{"formula": "F-43m GaAs(110) on F-43m AlAs(110)", "xc": "r²SCAN+rVV10 with HSE06 band edges", "barrier height for holes going from GaAs to AlAs [eV]": 0.65, "barrier height for electrons going from AlAs to GaAs [eV]": -0.03, "experiment": "the interface of AlAs with GaAs: valence band offset = 0.55 eV (GaAs's edge is the higher, at Γ point); the interface of GaAs with AlAs: conduction band offset = 0.29 eV (AlAs's edge is the higher, 300 K)"}
{"formula": "Tm2O2S(0001) [P-3m1]/SrS2(100) [I4/mcm] heterointerface", "xc": "r²SCAN+rVV10 with HSE06 band edges", "remark": "4f levels left out", "barrier height for holes going from Tm2O2S to SrS2 [eV]": -1.38, "barrier height for electrons going from SrS2 to Tm2O2S [eV]": 0.38}
{"formula": "CdZnTe2(100) [P-4m2] [zincblende (110)]/InGaSb2(100) [P-4m2] [zincblende (110)] heterointerface", "xc": "r²SCAN+rVV10 with dielectric-dependent hybrid r²SCAN band edges", "remark": "not checked against measurements", "barrier height for holes going from CdZnTe2 to InGaSb2 [eV]": -0.91, "barrier height for electrons going from InGaSb2 to CdZnTe2 [eV]": 0.85}
{"formula": "FeP2(010) [Pnnm]/SrSb2O6(10-11) [P-31m] heterointerface", "xc": "r²SCAN+rVV10 with HSE06 band edges", "barrier height for holes going from FeP2 to SrSb2O6 [eV]": 3.28, "barrier height for electrons going from SrSb2O6 to FeP2 [eV]": 0.04}
{"formula": "NdBO3(101) [Pnma]/SiO2(001) [P4_12_12] heterointerface", "xc": "r²SCAN+rVV10 with HSE06 band edges", "remark": "4f levels left out", "barrier height for holes going from NdBO3 to SiO2 [eV]": 0.45, "barrier height for electrons going from SiO2 to NdBO3 [eV]": -0.68}
{"formula": "CuInSe2(103) [I-42d]/CuAlTe2(103) [I-42d] heterointerface, lattice match 2", "xc": "r²SCAN+rVV10 with dielectric-dependent hybrid r²SCAN band edges", "remark": "not checked against measurements", "barrier height for holes going from CuInSe2 to CuAlTe2 [eV]": -0.23, "barrier height for electrons going from CuAlTe2 to CuInSe2 [eV]": -1.69}
{"formula": "YI3(0001) [R-3]/XeF4(100) [P2_1/c] heterointerface", "xc": "r²SCAN+rVV10 with HSE06 band edges", "barrier height for holes going from YI3 to XeF4 [eV]": 2.93, "barrier height for electrons going from XeF4 to YI3 [eV]": 1.66}
{"formula": "BaTiO3(100) [Amm2]/Nd2O2Se(01-11) [P-3m1] heterointerface", "xc": "r²SCAN+rVV10 with HSE06 band edges", "remark": "4f levels left out", "barrier height for holes going from BaTiO3 to Nd2O2Se [eV]": -1.81, "barrier height for electrons going from Nd2O2Se to BaTiO3 [eV]": -1.28}
{"formula": "ZrS2(0001) [P-3m1]/IrF3(0001) [R-3c] heterointerface", "xc": "r²SCAN+rVV10 with HSE06 band edges", "barrier height for holes going from ZrS2 to IrF3 [eV]": -0.37, "barrier height for electrons going from IrF3 to ZrS2 [eV]": -1.93}
{"formula": "SrTiO3(110) [Pm-3m]/La2Si2O7(011) [P2_1/c] heterointerface", "xc": "r²SCAN+rVV10 with HSE06 band edges", "barrier height for holes going from SrTiO3 to La2Si2O7 [eV]": -0.17, "barrier height for electrons going from La2Si2O7 to SrTiO3 [eV]": -3.78}
{"formula": "Bi2Se3(0001) [R-3m]/CdCN2(01-12) [R-3m] heterointerface", "xc": "r²SCAN+rVV10 with HSE06 band edges", "barrier height for holes going from Bi2Se3 to CdCN2 [eV]": -0.43}
{"formula": "CuGaTe2(110) [I-42d]/BaZnF4(010) [Cmc2_1] heterointerface", "xc": "r²SCAN+rVV10 with HSE06 band edges", "barrier height for holes going from CuGaTe2 to BaZnF4 [eV]": 5.06, "barrier height for electrons going from BaZnF4 to CuGaTe2 [eV]": -0.91}